ScIn7Si8O28 (space group C2) was studied in r2SCANh, where its computed band gap equals 4.78 eV.